DFT results

Task: estimate the rev-vdW-DF2 result for the band of the bend of OH bonded to Si (the lower in wavenumber of 2 such; 2 modes per cell) at the reacting site before the step Ta-O-H* + HfCl4 → Ta-O-HfCl3* + HCl (earlier: TaCl5 binds at O-H and loses Cl as HCl, then H2O replaces the grafted group's Cl with OH, releasing HCl (four times)) on α-cristobalite SiO2(101) with 4.9 single silanols per nm² (1.6 nm² cell) (remark: such values missed their lab check in r2SCAN+rVV10).
Answer: intensity-weighted harmonic frequency ΣI_iω_i/ΣI_i 991 1/cm

Q: What does r2SCAN+rVV10 give for a loss peak (mostly the Si-H stretch of SiH bonded to three Si) in the infrared difference spectrum (after less before, reacting groups only, field normal to the surface, 20 cm-1 line width) of the step Si2H6(g) → SiH3* + SiH3* (at two bonded surface atoms (bare Si and bare Ge)) on otherwise H-covered Si(110) (1.3 nm² cell) (remark: the product may have lower forms)?
A: The wave number (harmonic) is 2140 1/cm.